Within HSE06, BaRu2O5F2 (C2) is found to have a magnetic moment of 0.00 μB/atom. Within PBE, Ca2Mn2NiSb4 (P4mm) is found to have a magnetic moment of 0.00 μB/atom. Within PBE, Tl2Sn2S5 (C2/c) is found to have a magnetic moment of 0.00 μB/atom. Within r²SCAN+rVV10, Ba4PdH2F6 (I4/mmm) is found to have a magnetic moment of 0.00 μB/atom. Within r²SCAN+rVV10, TaS4 (P2/m) is found to have a magnetic moment of 0.00 μB/atom. Cs2NiO3 (Cmme) was studied in r²SCAN+rVV10, where its magnetic moment equals 0.00 μB/atom. Within r2SCAN, Eu2As2O7 (C2/m) (remark: the magnetic order is undecided) is found to have a magnetic moment of 1.26 μB/atom. Cu2V4O11 (P-1) was studied in r2SCAN, where its magnetic moment equals 0.00 μB/atom. Within r2SCAN, La2BeCrO6 (Fm-3m) is found to have a magnetic moment of 0.00 μB/atom. La2MnAlO6 (C2/m) was studied in r²SCAN+U, where its magnetic moment equals 0.00 μB/atom. Within r²SCAN+rVV10, TaVH2Se4 (Pm) is found to have a magnetic moment of 0.00 μB/atom. Rb3TmF6 (Fm-3m) was studied in r2SCAN (remark: 4f moments left out), where its magnetic moment equals 0.00 μB/atom. SmZn4 (I4/mmm) was studied in PBE (remark: 4f moments left out), where its magnetic moment equals 0.00 μB/atom. Within r2SCAN, MnFe(CO3)2 (P2/c) is found to have a magnetic moment of 0.00 μB/atom. Within PBE, La3Cr4O12 (Pmmm) is found to have a magnetic moment of 0.00 μB/atom. Within r2SCAN, Pb3ZrTi2O9 (Pmm2) is found to have a magnetic moment of 0.00 μB/atom. Within r²SCAN+rVV10, LaYMoO6 (Aea2) is found to have a magnetic moment of 0.00 μB/atom. defect chalcopyrite CdGa2Se4 was studied in HSEsol, where its magnetic moment equals 0.00 μB/atom. CsAlSiO4 (C2/m) was studied in r²SCAN+rVV10, where its magnetic moment equals 0.00 μB/atom. Within r2SCAN, Ca3NiMnO6 (R-3c) (remark: the magnetic order is undecided) is found to have a magnetic moment of 0.09 μB/atom. Ag2RaGeS4 (I222) was studied in PBEsol, where its magnetic moment equals 0.00 μB/atom. BaCaAuCl2F3 (Cmme) was studied in r2SCAN, where its magnetic moment equals 0.00 μB/atom. Within r2SCAN, CuNiGa4S8 (C2) is found to have a magnetic moment of 0.00 μB/atom. Within r2SCAN, TiGeO3 (R-3) is found to have a magnetic moment of 0.00 μB/atom. LaRh2Ga3 (P6/mmm) was studied in PBE, where its magnetic moment equals 0.00 μB/atom. YWN3 (Ama2) was studied in r2SCAN, where its magnetic moment equals 0.00 μB/atom. Within r²SCAN+rVV10, antiperovskite Mg3SbN is found to have a magnetic moment of 0.00 μB/atom. Within r2SCAN, Hf4CoP (P4/nbm) is found to have a magnetic moment of 0.00 μB/atom. Within PBE, Ba3SnN (P4/mmm) is found to have a magnetic moment of 0.08 μB/atom. Within r2SCAN, Li3RhO3 (P-1) is found to have a magnetic moment of 0.00 μB/atom. PbIn2Te4 (P-3m1) was studied in r²SCAN+rVV10, where its magnetic moment equals 0.00 μB/atom. Within optB86b-vdW, B1 CsCl is found to have a magnetic moment of 0.00 μB/atom.